{"compound": "the gas-phase oxidative addition RhCl(PF3) + HF → RhHClF(PF3)", "method": "CCSD(T)//ωB97X-D3(BJ)", "remark": "the same calculation in ωB97M-V missed its lab check on activation energies; its basis overbinds saddles with such heavy atoms, so the barrier is probably too low", "ΔH‡(298 K) relative to separated reactants on the triplet surface [kJ/mol]": 132.9}
{"compound": "gas-phase reaction WBr₅ + PH₃ → W(PH₂)Br₄ + HBr", "method": "PW6B95-D3(BJ)//ωB97X-D3(BJ)", "remark": "the same calculation in ωB97M-V missed its lab check on activation energies; strong spin-orbit coupling is left out", "enthalpy barrier at 298 K with respect to the free reactants on the doublet potential energy surface [kJ/mol]": 58.8}
{"compound": "gas-phase reaction HfH(CH₃O)₃ + H₂ → HfH₂(CH₃O)₂ + CH₃OH", "method": "PW6B95-D3(BJ)//ωB97X-D3(BJ)", "remark": "the same calculation in ωB97M-V missed its lab check on activation energies; the saddle lies below the separated products", "activation enthalpy at 298 K relative to the separated reactants on the singlet surface [kJ/mol]": 137.3}
{"compound": "gas-phase protolysis ScCp2Cl + CH3OH → Sc(CH3O)CpCl + CpH", "method": "ωB97M-V//ωB97X-D3(BJ)", "remark": "this method missed its lab check on activation energies; the saddle lies below the separated products", "activation enthalpy at 298 K relative to the separated reactants on the singlet surface [kJ/mol]": 29.5}
{"compound": "gas-phase reaction BClI₂ + HI → BI₃ + HCl", "method": "r²SCAN-D4//ωB97X-D3(BJ)", "remark": "the same calculation in ωB97M-V missed its lab check on activation energies", "activation enthalpy at 298 K relative to the separated reactants on the singlet surface [kJ/mol]": 86.3}
{"compound": "gas-phase reaction SiCl(CH₃)₃ + HBr → SiBrCl(CH₃)₂ + CH₄", "method": "CCSD(T)//ωB97X-D3(BJ)", "remark": "the same calculation in ωB97M-V missed its lab check on activation energies; its basis overbinds saddles with such heavy atoms, so the barrier is probably too low", "activation enthalpy at 298 K relative to the separated reactants on the singlet surface [kJ/mol]": 153.1}
{"compound": "gas-phase reaction Hf(CH₃O)₄ + CH₃CH₂OH → Hf(CH₃CH₂O)(CH₃O)₃ + CH₃OH", "method": "PW6B95-D3(BJ)//ωB97X-D3(BJ)", "remark": "the same calculation in ωB97M-V missed its lab check on activation energies; the saddle lies below the separated products", "activation enthalpy at 298 K relative to the separated reactants on the singlet surface [kJ/mol]": -14.1}
{"compound": "the gas-phase ligand exchange VOCl3 + SiH2I2 → VOCl2I + SiH2ClI", "method": "ωB97M-V//ωB97X-D3(BJ)", "remark": "not checked against measurements", "activation enthalpy at 298 K relative to the separated reactants on the singlet surface [kJ/mol]": 96.5}
{"compound": "ReF₆ + SiH₂Cl₂ → ReHF₅ + SiHCl₂F (gas-phase ligand exchange)", "method": "PW6B95-D3(BJ)//ωB97X-D3(BJ)", "remark": "not checked against measurements; strong spin-orbit coupling is left out", "enthalpy barrier at 298 K with respect to the free reactants on the doublet potential energy surface [kJ/mol]": 69.8}
{"compound": "the gas-phase oxidative addition IrH(CO)3 + CH3OH → IrH2(CH3O)(CO)3", "method": "PW6B95-D3(BJ)//ωB97X-D3(BJ)", "remark": "the same calculation in ωB97M-V missed its lab check on activation energies", "activation enthalpy at 298 K relative to the separated reactants on the singlet surface [kJ/mol]": 137.1}
{"compound": "gas-phase protolysis MoHCp(CO)3 + HCl → MoCpCl(CO)3 + H2", "method": "PBE0-D3(BJ)//ωB97X-D3(BJ)", "remark": "the same calculation in ωB97M-V missed its lab check on activation energies", "activation enthalpy at 298 K relative to the separated reactants on the singlet surface [kJ/mol]": 142.4}
{"compound": "the gas-phase protolysis ReF6 + H2O2 → Re(OOH)F5 + HF", "method": "PW6B95-D3(BJ)//ωB97X-D3(BJ)", "remark": "the same calculation in ωB97M-V missed its lab check on activation energies; strong spin-orbit coupling is left out", "enthalpy barrier at 298 K with respect to the free reactants on the doublet potential energy surface [kJ/mol]": 53.2}